Simulation summary

sapphire (Al<sub>2</sub>O<sub>3</sub>), C-O pair (C<sub>Al</sub>–O<sub>i</sub>), charge +2, spin 1/2, about C1 symmetry, nucleus: O with 3 Al at 1.86 to 1.93 Å and 1 O at 2.08 Å, with the most spin by HSE06 hybrid DFT -> isotropic hyperfine parameter a for ¹⁷O -66.0 MHz, A<sub>dip</sub>(¹⁷O) (A∥ = A<sub>iso</sub> + 2A_dip) -123 MHz, ¹⁷O C<sub>Q</sub> -12.0 MHz, EFG asymmetry (V<sub>xx</sub> − V<sub>yy</sub>)/V<sub>zz</sub> 0.24, atomic spin population (Voronoi partitioning) 0.756 electrons, s contribution to the site's PAW-sphere spin magnetisation 0.013 electrons
low quartz (SiO<sub>2</sub>), C-C pair (C<sub>O</sub>–C<sub>O</sub>), charge +1, spin 1/2, about C1 symmetry, nucleus: O with 2 Si at 1.59 to 1.62 Å, 3.78 Å from the atom with the most spin by r2SCAN on HSE06 geometries (remark: this charge is never the stable one; in a test radical the isotropic part was over 25% off the all-electron value) -> isotropic hyperfine parameter a for ¹⁷O -16.4 MHz, A<sub>dip</sub>(¹⁷O) (A∥ = A<sub>iso</sub> + 2A_dip) -2.22 MHz
monoclinic HfO<sub>2</sub> (P2<sub>1</sub>/c), Hf-site Ru, charge -1, spin 1/2, about C1 symmetry, nucleus: O with 3 Hf at 2.08 to 2.13 Å, 2.66 Å from the atom with the most spin by DD-PBE0 on HSE06 geometries -> isotropic hyperfine parameter a for ¹⁷O -25.5 MHz, A<sub>dip</sub>(¹⁷O) (A∥ = A<sub>iso</sub> + 2A_dip) -6.89 MHz, ¹⁷O C<sub>Q</sub> 1.44 MHz, atomic spin population (Voronoi partitioning) 0.045 electrons
monoclinic InGaZnO<sub>4</sub> (P2/m), gallium–oxygen divacancy (V<sub>Ga</sub>–V<sub>O</sub>), Ga and Zn ordered in rows, charge 0, spin 1/2, on the O site with 2 Ga and 2 Zn at a mean 1.99 Å, about C1 symmetry, nucleus: O with 3 In at 2.10 to 2.11 Å, 3.1 Å from the atom with the most spin by HSE06 hybrid DFT -> isotropic hyperfine parameter a for ¹⁷O -5.83 MHz, A<sub>dip</sub>(¹⁷O) (A∥ = A<sub>iso</sub> + 2A_dip) -4.61 MHz, ¹⁷O C<sub>Q</sub> 3.07 MHz, EFG asymmetry (V<sub>xx</sub> − V<sub>yy</sub>)/V<sub>zz</sub> 0.08, atomic spin population (Voronoi partitioning) 0.025 electrons, s contribution to the site's PAW-sphere spin magnetisation 0.001 electrons